formula & symmetry & system & method & remark & isotropic hyperfine parameter a for zirconium-91 [MHz] \\
\hline
monoclinic ZrO2 & P21/c & N on O's site next to Y on Zr's site, charge +1, spin 1/2, on the O site with 3 Zr at a mean 2.09 Å, about C1 symmetry, nucleus: Zr with 7 O at 2.07 to 2.32 Å, 3.19 Å from the atom with the most spin & DD-PBE0 on HSE06 geometries & the isotropic part is numerically unsure by about 3 MHz; the isotropic part lacks core polarization & -13.9 \\